Computed values

wurtzite gallium nitride (P63mc, #186), (Fe(Ga) + S(N)) complex, charge 0, spin 2, about Cs symmetry, nucleus: Ga with 4 N at 1.92 to 1.97 Å, 2.88 Å from the atom with the most spin, mean of 2 alike by DFT-HSE06 (remark: the isotropic part lacks core polarization) -> ⁶⁹Ga isotropic hyperfine coupling 3.94 MHz, axial hyperfine coupling constant b of ⁶⁹Ga (with A∥ = a + 2b) 0.67 MHz